First-principles data

crystal; space group; system; method; remark; result
H2O(ads) → OH(ads) + H(ads) on Ru(10-15) with 0.6 nm⁻² of preadsorbed para-cymene; -; 1.69 nm² cell, cymene: p-cymene; r2SCAN+rVV10//rev-vdW-DF2; "the same calculation in rev-vdW-DF2 missed its lab check on clean surfaces' barriers; the search may have missed a lower arrangement of the layer; the clean surface's cell may differ in width"; energy of the transition state less that on the clean surface, both relative to the gas 0.23 eV
α-cristobalite SiO2(101) with a single-silanol surface concentration of 4.9 × 10¹⁴ cm⁻²; -; "reaction O-Pd(acac)* + H2 → O-PdH* + Hacac (co-reactant's ligand exchange; following O-H* + Pd(acac)2 → O-Pd(acac)* + Hacac; the grafted Pd is bonded to one O and one OH of the surface), periodic cell with a 1.63 nm² cross section"; transition-state theory on r2SCAN+rVV10; "this method missed its lab check on barriers; the products lie above the transition state"; "log10 of the rate of crossing the barrier in s⁻¹ (from the gas at 1 Torr, per free site, 100 °C) -10.6; log10 of the rate of crossing the barrier in s⁻¹ (from the gas at 1 Torr, per free site, 200 °C) -7.6; log10 of the rate of crossing the barrier in s⁻¹ (from the gas at 1 Torr, per free site, 300 °C) -5.6; log10 of the rate of crossing the barrier in s⁻¹ (from the gas at 1 Torr, per free site, 400 °C) -4.1"
the aqueous reaction HCl + Si(OH)3(OSc(OH)2(H2O)) → Si(OH)4 + ScCl(OH)2(H2O); -; undissociated molecules at 1 mol/L in pure water, no explicit solvent; r2SCAN-D4/SMD//B3LYP-D4; checked against only a few measurements; Gibbs energy of reaction at 25 °C -52.8 kJ/mol
gas-phase reaction of Al(N(CH3)2)3 with PH3 to form Al(N(CH3)2)2(PH2) and HN(CH3)2; -; -; transition-state theory with Eckart tunneling on PBE0-D3(BJ)//ωB97X-D3(BJ); the same calculation in ωB97M-V missed its lab check on rates; "log10 of the rate constant in cm³ molecule⁻¹ s⁻¹ (100 °C, high-pressure limit) -19.0; log10 of the rate constant in cm³ molecule⁻¹ s⁻¹ (200 °C, high-pressure limit) -17.8; log10 of the rate constant in cm³ molecule⁻¹ s⁻¹ (300 °C, high-pressure limit) -16.9; log10 of the rate constant in cm³ molecule⁻¹ s⁻¹ (400 °C, high-pressure limit) -16.3"
surface reaction IrH(CO)4(ads) → IrH(CO)3(ads) + CO(ads) on NH-covered Ir(111) (5.8 NH per nm²); -; simulation cell of 1.03 nm² in the surface plane; harmonic transition-state theory on rev-vdW-DF2; "this method missed its lab check on clean surfaces' barriers; the layer rearranges into a higher form than its reference, and a lower one may exist; an earlier saddle may be higher; may be too fast, as any rise to the separated fragments isn't counted"; log10 of the reaction probability per collision from the gas (300 °C, if the layer doesn't block it) 0.0
amorphous indium gallium zinc oxide with an atomic ratio of In:Ga:Zn = 2:1:3; -; "In atom (bonded to 5 O; to 4 O without the defect; 3.63 Å from the defect) at interstitial H (charge -1; as H on metal; nearest metals Zn at 1.7 Å, Zn at 1.7 Å, Zn at 2.5 Å, Zn at 2.7 Å and In at 3.0 Å)"; HSE06 on r2SCAN geometries; "such values missed their lab check, which had only other elements; a learned potential made the glass; usually not the lowest form at this charge; includes a lasting rearrangement of the glass"; quadrupole coupling C_Q of ¹¹⁵In -273 MHz
GaN; -; N self-interstitial paired with Ga-site Fe, charge 0, spin 2, about Cs symmetry, nucleus: Ga with 4 N at 1.94 to 1.96 Å, 3.18 Å from the atom with the most spin; HSE06; -; "quadrupole coupling eQVzz/h of ⁶⁹Ga -6.78 MHz; field-gradient asymmetry η 0.45; net spin on the atom (in its Voronoi cell) 0.002 electrons; net s spin on the atom (in its PAW sphere) 0.001 electrons; net p spin on the atom (in its PAW sphere) 0.001 electrons; net d spin on the atom (in its PAW sphere) 0.001 electrons"
amorphous Ga-Zn oxide (Ga:Zn = 1:1); -; "O atom (neighbours Ga at 1.91 Å (which has 4 O), Ga at 1.92 Å (4 O), Ga at 1.98 Å (4 O); 2.19 Å from the defect) at an O vacancy (charge +2; the missing O was bonded to 3 Ga; nearest metals Ga at 1.8 Å, Ga at 1.8 Å, Ga at 2.3 Å, Zn at 3.3 Å and Zn at 3.4 Å), 1 eV broadening, energy scale calibrated to ZnO's measured peak"; r2SCAN with half a core hole; "such values missed their lab check; a learned potential made the glass; includes a lasting rearrangement of the glass"; "onset of the O K-edge absorption (where the cross-section reaches 0.25 Mb) 532.87 eV; centroid of the O K-edge absorption (over 528 to 548 eV) 538.87 eV; peak energy of the O K-edge absorption (1st of 2 peaks) 534.3 eV; peak energy of the O K-edge absorption (2nd of 2 peaks) 536.5 eV"
dimethylaminosilane (DMAS) adsorbed on a bare Cu(110) slab; -; non-dissociative adsorption, θ = 0.93 nm⁻²; r2SCAN+rVV10; at best metastable, as a reacted form is lower in r2SCAN+rVV10; "net Bader charge on the adsorbate -0.30 e; work function change on adsorption -0.61 eV"
elementary step SiH3CH3* → SiH2CH3* + H* on NiSi(111) (Ni/Si termination, PF3 precoverage 2.6 nm⁻²); -; simulation cell of 1.16 nm² in the surface plane; optB88-vdW//rev-vdW-DF2; "not checked against measurements; the layer rearranges into a higher form than its reference, and a lower one may exist"; reaction energy (each species adsorbed separately) -1.05 eV
amorphous CaMgSi2O6; -; one triplet O2 molecule, at one cell's bottleneck, centred 1.91 Å from the nearest atom of the undisturbed glass, closest contact O to Mg 2.16 Å; r2SCAN on r2SCAN+rVV10 geometries; "not checked against measurements; a learned potential made the glass; bonds of the glass change; the search can miss sites where the gas takes an electron or reacts; what the saddle joins is unconfirmed; one of the path's saddles is unconfirmed, so the barrier may be too low; the top is approximate, as no saddle converged"; "barrier to permeation (highest point of the easiest path through the glass, relative to the free gas) 1.78 eV; barrier to diffusion (highest point of the easiest path through the glass, relative to the lowest site) 1.58 eV"
amorphous In-Zn oxide (In:Zn = 5:1); -; "O atom (bonded to 4 In; 3.25 Å from the defect) at interstitial H (charge -1; as a hydroxyl; nearest metals Zn at 2.5 Å, Zn at 2.7 Å, In at 2.8 Å, In at 2.8 Å and In at 2.9 Å)"; r2SCAN; "not checked against measurements; a learned potential made the glass; it may ionize in a larger cell; metals trap two of the electrons, and in HSE06 such forms are almost never as stable as charge +1; without the cell's charged background, about 0.2 eV higher per unit of positive charge; with the core hole its sign may differ"; "initial-state O 1s binding-energy shift (relative to its element's mean in the defect-free film) 0.48 eV; initial-state O 1s binding-energy shift (relative to the same atom without the defect) 0.00 eV"
perovskite CaTiO3 with 1 Ce for Ti in 8 formula units; -; stress-free, space group P1, pseudocubic axes a ≤ b ≤ c; r2SCAN+rVV10; "not checked against measurements; the cell is polar, so this may be a frozen ferroelectric's response; includes local shifts around the defects"; ionic polarization from formal charges 13.3 μC/cm²
Ta; Im-3m; S migration by the interstitial mechanism, under 1 bar each of H2S and H2, as if the solution stayed dilute and no compound formed; RPBE + harmonic transition-state theory on rescaled r2SCAN geometries and vibrations; not checked against measurements; "log10 of the permeability in atoms/(m s) (100 °C) 0.8; log10 of the permeability in atoms/(m s) (400 °C) 9.1; log10 of the permeability in atoms/(m s) (800 °C) 13.1"
SiC; F-43m; under hydrostatic tension; PBEsol; -; "hydrostatic tensile stress (at 0.8% mean linear strain) 5.07 GPa; hydrostatic tensile stress (at 2% mean linear strain) 11.7 GPa; hydrostatic tensile stress (at 4% mean linear strain) 20.6 GPa; hydrostatic tensile stress (at 6% mean linear strain) 27.3 GPa; hydrostatic tensile stress (at 8% mean linear strain) 32.1 GPa; hydrostatic tensile stress (at 10% mean linear strain) 35.4 GPa"
tetragonal rutile SnO2; -; O-site S, charge +1, spin 1/2, about C2v symmetry, nucleus: Sn with 5 O at 1.96 to 2.10 Å and 1 S at 2.40 Å, 2.4 Å from the atom with the most spin, mean of 2 alike; r2SCAN on HSE06 geometries; this charge is never the stable one; net spin on the atom (in its Voronoi cell) -0.006 electrons
NiAl; Pm-3m; Ni-site La, chemical potentials bounded by the elemental phases or spontaneous vacancy formation, competing compounds not considered; RPBE on r2SCAN geometries; "not checked against measurements; may not be converged with the cell's size"; "solution energy (Ni-rich, La from bulk La) 5.38 eV; solution energy (Al-rich, La from bulk La) 4.34 eV"
Al(C2H5)2Cl(ads) → Al(C2H5)Cl(ads) + C2H5(ads) on mixed-terminated (Al/Ru) RuAl(110); -; -; harmonic transition-state theory on optB88-vdW//rev-vdW-DF2; the same calculation in rev-vdW-DF2 missed its lab check on barriers; "log10 of the forward rate constant in s⁻¹ (200 °C) 11.2; log10 of the forward rate constant in s⁻¹ (300 °C) 11.6; log10 of the forward rate constant in s⁻¹ (400 °C) 11.8; log10 of the backward rate constant in s⁻¹ (300 °C, per site at unit coverages) 10.6; log10 of the reaction probability per collision from the gas (300 °C) 0.0"
bare AlN(10-10) surface; -; C atom (bonded to 2 C and F) of intact adsorbed hexafluorobutadiene, adsorbed at an areal density of 1.08/nm²; PBEsol ΔSCF on r2SCAN+rVV10 geometries; "its lab check passed, but had no case like this; at best metastable, as a reacted form is lower; less sure, as electrons probably drifted into a level that the hole pulls down"; core-level C 1s binding energy (from the vacuum level of the adsorbate-free surface, calibrated to one measured line) 292.17 eV
diamond-structure Ge (Fd-3m) in which Zn replaces 0.781% of the atoms (N_Zn = 3.4×10²⁰ cm⁻³); -; neutral dopants in a periodic supercell, undoped r2SCAN lattice parameters, without SOC, CBM taken at L; LAK on r2SCAN geometries; not checked against measurements; number of free holes per dopant 2
TiTaN2; I41/amd; F at a vacancy trap on the Ta sublattice, F with 6 N, 2 Ta, 1 Ti neighbours, one Ti relocated from its own site to a site of Ta, energy includes forming the vacancy, μ(F) from F2(g), μ(Ta) of the removed atom from pure Ta; RPBE on rescaled r2SCAN geometries; "not checked against measurements; the real crystal is probably full of vacancies, unlike this ideal one"; "solution energy (without zero-point energy) -0.07 eV; solution energy (with zero-point energy from r2SCAN) -0.02 eV"
ordered Hf0.5Zr0.5O2; Pc; Hf-site Sr paired with Zr-site La, atomically ordered alloy, global-minimum geometry for each charge state q; HSE06; "the pair may not be bound; not checked against measurements"; "lowest principal value of the elastic dipole (positive if it expands the crystal) (charge -3, Fermi level at the valence band top) 29.6 eV; middle principal value of the elastic dipole (positive if it expands the crystal) (charge -3, Fermi level at the valence band top) 40.0 eV; highest principal value of the elastic dipole (positive if it expands the crystal) (charge -3, Fermi level at the valence band top) 54.0 eV"
β-Ga₂O₃:Tl (C2/m, [Tl] = 6.3×10²⁰ cm⁻³, on 1.67% of Ga sites); -; periodic array of neutral dopants, site beside 6 O, at the undoped r2SCAN lattice, site symmetry m, no spin-orbit coupling; TASK on r2SCAN geometries; "not checked against measurements; another form is close in energy, and other methods may prefer it"; "band velocity relative to the undoped band's (corrected for the array's band folding, conduction band, at the level that one electron per dopant would reach) 0.79; spectral weight kept by the unfolded band (conduction band, at the level that one electron per dopant would reach) 57 %; share of the band on Tl (conduction band, at the level that one electron per dopant would reach) 26 %; share of the band on the replaced atom before doping (conduction band, at the level that one electron per dopant would reach) 0.9 %"
the gas-phase ligand exchange MoBr4 + SiCl4 → MoBr3Cl + SiBrCl3; -; -; ωB97M-V//ωB97X-D3(BJ); -; "Eckart tunneling factor at the highest transition state (100 °C) 1; Eckart tunneling factor at the highest transition state (200 °C) 1; Eckart tunneling factor at the highest transition state (300 °C) 1; Eckart tunneling factor at the highest transition state (400 °C) 1"
the reaction Rh(cod)(Cp)* → Rh(Cp)* + cod* on Rh(211) precovered with 7.3 CO per nm²; -; 1.78 nm² cell, cod: 1,5-cyclooctadiene; harmonic transition-state theory on rev-vdW-DF2; "this method missed its lab check on clean surfaces' barriers; an adsorbate's ring lies on the surface, and has nearly left its metal; the barrier may be far too high, as the path may not begin at the reactant's lowest pose; DFT didn't follow the whole path; may be too fast, as any rise to the separated fragments isn't counted"; "log10 of the forward rate constant in s⁻¹ (200 °C) 1.9; log10 of the forward rate constant in s⁻¹ (300 °C) 3.9; log10 of the forward rate constant in s⁻¹ (400 °C) 5.3"
chlorinated monoclinic HfO2(-111), with 9.2 Cl per nm²; -; reaction Hf(tfac)3* + Cl* + Htfac(g) → Hf(tfac)4* + HCl(g) (tfac = trifluoroacetylacetonate) at a top Hf atom (originally bonded to 4 O and 3 Cl), 1.31 nm² cell; ωB97M-V//r2SCAN+rVV10; "not checked against measurements; crowded by its periodic images; includes the strain of a crowded layer; may include a rearrangement of the surface"; reaction energy of the ligand's uptake 0.40 eV
H-precovered InN(0001); -; "reaction GeH4(g) + H* → GeH3* + H2(g) (exchange with a surface group; the molecule's H atom bonds to the surface group's H atom, and the rest of the molecule stays on the surface) at a surface In atom, θ_H = 0.75 ML, cell area 1.30 nm²"; transition-state theory on rev-vdW-DF2//r2SCAN+rVV10; not checked against measurements; "log10 of the rate of crossing the barrier in s⁻¹ (from the gas at 1 Torr, per free site, 400 °C) 1.0; log10 of the rate of crossing the barrier in s⁻¹ (from the gas at 1 Torr, per free site, 550 °C) 1.5; log10 of the rate of crossing the barrier in s⁻¹ (from the gas at 1 Torr, per free site, 700 °C) 1.8; log10 of the rate constant of crossing the barrier in s⁻¹ (from the adsorbed state, 400 °C) 6.4; log10 of the rate constant of crossing the barrier in s⁻¹ (from the adsorbed state, 550 °C) 7.4; log10 of the rate constant of crossing the barrier in s⁻¹ (from the adsorbed state, 700 °C) 8.0"
SiCl4(ads) → SiCl3(ads) + Cl(ads) on WSi2(112) (tetragonal, Si termination, Br precoverage 6.4 nm⁻²); -; simulation cell of 1.24 nm² in the surface plane; RPBE//rev-vdW-DF2; "the surface itself rearranges; the layer rearranges into a lower form than its reference; the layer has a lower arrangement that the search missed; counts from the reactant's rearranged layer; the top may be too high, as its layer is in a higher form than the reactant's; the reactant is unbound in this method, so this means little"; activation barrier from the adsorbed reactant 3.42 eV
TiN(111) slab capped by a complete layer of NH in place of the next N plane; -; "surface N atom (bonded to 3 Ti, and to Al of the adsorbate; level with the adsorbate-free surface's top heavy atom) beside the adsorbed product of the step N-H* + AlCl3 → N-AlCl2* + HCl, adsorbed at an areal density of 1.08/nm²"; r2SCAN ΔSCF on r2SCAN+rVV10 geometries; "its lab check passed, but had no case like this; an idealized termination; the product may have lower forms"; "core-level N 1s binding energy (from the Fermi level, calibrated to one measured line) 395.98 eV; core-level N 1s binding-energy shift (relative to the substrate's own line) -1.24 eV; initial-state part of the N 1s shift (relative to the substrate's own line) -1.38 eV; final-state (screening) part of the N 1s shift (relative to the substrate's own line) 0.14 eV"
reaction Al(CH3)* → Al* + CH3* on Al/Rh-terminated RhAl(110) precovered with 5.9 Al(CH3) per nm²; -; simulation cell of 1.01 nm² in the surface plane; harmonic transition-state theory on optB88-vdW//rev-vdW-DF2; "the same calculation in rev-vdW-DF2 missed its lab check on clean surfaces' barriers; the layer rearranges into a higher form than its reference, and a lower one may exist; the barrier may be too high, as the path starts above the reactants' lowest state; the saddle has no imaginary mode on a rigid slab"; log10 of the backward rate constant in s⁻¹ (300 °C, per site at unit coverages) 10.9
MoBr4* on Si-terminated tetragonal MoSi2(112) with Br* preadsorbed at 6.5 nm⁻²; -; simulation cell of 1.24 nm² in the surface plane; r2SCAN+rVV10//rev-vdW-DF2; "the layer has a lower arrangement that the search missed; a rough estimate, and no saddle; the path's top lies elsewhere"; energy to press the molecule through the layer, relative to the gas 1.83 eV
amorphous Ga-Zn oxide (Ga:Zn = 2:1); -; Ga atom (bonded to 4 O at 1.81 to 1.86 Å) (the lower in coupling of 2 such), defect-free, quenched sample 5; r2SCAN; "such values missed their lab check; a learned potential made the glass"; "quadrupole coupling C_Q of ⁷¹Ga -16.2 MHz; field-gradient asymmetry η 0.52"